First-principles data

Calculations on the gas-phase dissociative ionization e⁻ + Ta(vinyl)F4 → Ta(vinyl)F3 + F⁺ + 2 e⁻ with r2SCAN-D4//ωB97X-D3(BJ) (remark: not checked against measurements) yield a thermochemical threshold energy at 0 K of 23.67 eV.

Calculations on the gas-phase electron-impact dissociative ionization Se(OH) + e⁻ → Se⁺ + OH + 2e⁻ with ωB97M-V//ωB97X-D3(BJ) (remark: not checked against measurements) yield a thermochemical threshold energy at 0 K of 12.53 eV.

Calculations on the gas-phase dissociative electron attachment e⁻ + SiCl3(StBu) → SiCl2(StBu)⁻ + Cl with ωB97M-V//ωB97X-D3(BJ) (remark: not checked against measurements) yield a thermochemical threshold energy at 0 K of 2.02 eV.

With PBE0-D3(BJ)//ωB97X-D3(BJ), we obtain for the gas-phase ion-pair formation e⁻ + SiH(NiPr2) → Si(NiPr2)⁺ + H⁻ + e⁻ (remark: not checked against measurements) a thermochemical threshold energy at 0 K of 8.35 eV.

Calculations on the gas-phase dissociative electron attachment e⁻ + AsMe2(NCO) → AsMe(NCO)⁻ + CH3 with B2GP-PLYP-D3(BJ)//ωB97X-D3(BJ) (remark: not checked against measurements) yield a thermochemical threshold energy at 0 K of 1.33 eV.

With ωB97M-V//ωB97X-D3(BJ), we obtain for dissociative electron attachment to gas-phase NHBr2 giving NHBr⁻ (a weakly bound complex of fragments) + Br (remark: not checked against measurements) a thermochemical threshold energy at 0 K of -0.02 eV.

With B2GP-PLYP-D3(BJ)//ωB97X-D3(BJ), we obtain for the gas-phase dissociative ionization e⁻ + SiH2ClBr → SiH2Cl + Br⁺ + 2 e⁻ (remark: not checked against measurements) a thermochemical threshold energy at 0 K of 15.60 eV.

With r2SCAN-D4//ωB97X-D3(BJ), we obtain for the gas-phase dissociative ionization e⁻ + FeBr2 → FeBr + Br⁺ + 2 e⁻ (remark: not checked against measurements; a ground state's spin is unsure) a thermochemical threshold energy at 0 K of 15.96 eV.

Calculations on the gas-phase DEA reaction MnI(CO) + e⁻ → Mn(CO)⁻ + I with r2SCAN-D4//ωB97X-D3(BJ) (remark: not checked against measurements) yield a thermochemical threshold energy at 0 K of 2.80 eV.

Calculations on the gas-phase dissociative electron attachment e⁻ + AlCl(NHtBu) → Al(NHtBu) + Cl⁻ with r2SCAN-D4//ωB97X-D3(BJ) (remark: not checked against measurements) yield a thermochemical threshold energy at 0 K of 0.10 eV.

Calculations on the production of NH2⁻ plus SnF(NH2) by dissociative attachment of a free electron to vapor-phase SnF(NH2)2 with ωB97M-V//ωB97X-D3(BJ) (remark: not checked against measurements) yield a thermochemical threshold energy at 0 K of 0.44 eV.

Calculations on the gas-phase dissociative electron attachment e⁻ + SnMe(NH2)3 → Sn(NH2)3 + CH3⁻ with r2SCAN-D4//ωB97X-D3(BJ) (remark: not checked against measurements) yield a thermochemical threshold energy at 0 K of 2.54 eV.

Calculations on H⁺ fragment ion production via e⁻ + CHFClBr → CFClBr + H⁺ + 2e⁻ in the gas phase with PBE0-D3(BJ)//ωB97X-D3(BJ) yield a thermochemical threshold energy at 0 K of 17.56 eV.

With CCSD(T)//ωB97X-D3(BJ), we obtain for the gas-phase dissociative electron attachment e⁻ + EtOH → CH2OH⁻ + CH3 (parent molecule: ethanol) (remark: not checked against measurements) a thermochemical threshold energy at 0 K of 3.87 eV.

With r2SCAN-D4//ωB97X-D3(BJ), we obtain for the reaction Rh(CO)(N2)(g) + e⁻ → Rh(N2)⁻(g) + CO(g) (remark: not checked against measurements) a thermochemical threshold energy at 0 K of 1.17 eV.

With PBE0-D3(BJ)//ωB97X-D3(BJ), we obtain for the gas-phase dissociative ionization e⁻ + Ta(NEt)H3 → TaH3 + NEt⁺ (rearranged) + 2 e⁻ (remark: not checked against measurements) a thermochemical threshold energy at 0 K of 13.29 eV.